1. gas-phase dissociative ionization e⁻ + MgCl(NEt2) → Mg(NEt2) + Cl⁺ + 2 e⁻: B2GP-PLYP-D3(BJ)//ωB97X-D3(BJ) (remark: not checked against measurements) thermochemical threshold energy at 0 K 17.75 eV
2. ZB indium phosphide, point defect V<sub>P</sub>, net spin moment: 1 μB for charge +2, 0 μB for charge +1: HSE06 (remark: one charge is never the lowest (negative U); from an extrapolated curve; such values missed their lab check) relaxation energy (charge +2, from the geometry of charge +1) 0.66 eV